First-principles data

PET-OMat-S (machine-learned potential) gives AuAl4Si [P4/mmm] an enthalpy of formation of -0.17 eV per atom.
MS2 predicts that Al3As2Ga3Sb4 [P3m1] (remark: doubtful: it includes the strain energy of another functional's geometry) has an enthalpy of formation of -0.26 eV per atom.
r2SCAN meta-GGA gives CaMgSn [F-43m] an enthalpy of formation of -0.55 eV per atom.
r2SCAN meta-GGA gives Al6CaPd [P4/mmm] an enthalpy of formation of -0.42 eV per atom.
mBEEF predicts that ordered Hf0.5Zr1.5Cu [P4mm] has an enthalpy of formation of -0.17 eV per atom.
HSE06 hybrid DFT predicts that GeLaZn [Imma] (remark: doubtful: it includes the strain energy of another functional's geometry) has an enthalpy of formation of -0.67 eV per atom.
DFT-LDA gives Hf2PS2 [R-3m] an enthalpy of formation of -1.56 eV per atom.
PBEsol+SOC predicts that GaPdV2 [P4/mmm] (remark: doubtful: it includes the strain energy of another functional's geometry) has an enthalpy of formation of -0.29 eV per atom.
r2SCAN meta-GGA gives Cd7S3SeTe3 [R3m] an enthalpy of formation of -0.66 eV per atom.
optB86b-vdW gives Ag2BaIn2Mg [P-3m1] an enthalpy of formation of -0.29 eV per atom.
r2SCAN meta-GGA gives NbNi [P21/m] an enthalpy of formation of -0.15 eV per atom. In experiments on NbNi (phase not stated), the formation enthalpy is -0.234 eV/atom.
DFT-LDA predicts that Cd2CsKOSe2 [Cm] has an enthalpy of formation of -1.08 eV per atom.